When Rh (No. 225) (under a constant hydrostatic tension of 2 GPa, in tension along [100], other stresses relaxed, stress and strain counted from the hydrostatic state) is calculated with r2SCAN meta-GGA (remark: run without spin, though a magnetic state lies lower at the highest stress), the length of the most stretched Rh–Rh bond at 0% tensile strain is 2.694 Å, the length of the most stretched Rh–Rh bond at 1% tensile strain is 2.703 Å, the length of the most stretched Rh–Rh bond at 2.5% tensile strain is 2.718 Å, the length of the most stretched Rh–Rh bond at 5% tensile strain is 2.744 Å, the length of the most stretched Rh–Rh bond at 7.5% tensile strain is 2.772 Å and the length of the most stretched Rh–Rh bond at 10% tensile strain is 2.801 Å.